First-principles data

At the DFT-PBEsol level, Cu$_5$Si$_{10}$GeP$_{14}$ in Cm shows a computed largest gap near E$_F$ of 0.244 eV and a computed energy of the lowest unoccupied state relative to the highest occupied state of 0.000 eV. According to HISS, neutral interstitial silver (Ag$_{\mathrm{i}}$) in CsAg$_3$F$_6$ in P1 (30-atom cell) (remark: doubtful: the cells may be in different spin or electronic states, so their differences needn't come from the stated change) has a computed largest gap near E$_F$ of 1.523 eV and a computed energy of the lowest unoccupied state relative to the highest occupied state of 1.359 eV. At the DFT (r2SCAN) level, a neutral zinc-site vacancy (VZn) (site 2 of 5) in CdZn$_5$SSe$_5$ in Cm (36-atom cell) (remark: doubtful: the moment doesn't fit the electron count, so bands are partly filled on this k-mesh) shows a computed largest gap near E$_F$ of 1.818 eV and a computed energy of the lowest unoccupied state relative to the highest occupied state of 0.000 eV. At the DFT (r2SCAN) level, Mo4SSe6Te in P3m1 shows a computed largest gap near E$_F$ of 0.352 eV and a computed energy of the lowest unoccupied state relative to the highest occupied state of 0.352 eV.